First-principles data

[NbO(C$_2$H$_6$O$_7$P$_2$)(OH)(H$_2$O)$_2$] in water (octahedral, singlet, ligand bound by 2 phosphoryl O, protonated at alcohol O and phosphoryl O ×2; ligand, in any protonation state: 1-hydroxyethane-1,1-diphosphonate) was studied in B3LYP-D4/C-PCM with 12 explicit outer waters (remark: a species often fell apart among outer waters), where its d$_{av}$(Nb–O_phosphoryl) equals 2.042 angstrom, its average Nb=O bond length equals 1.736 angstrom, its mean Nb–O(hydroxo) distance equals 1.919 angstrom, its average Nb–O$_w$ bond distance equals 2.259 angstrom, its total number of HBs donated to the outer solvating waters equals 5 and its no. of H-bonds accepted from outer H₂O equals 7.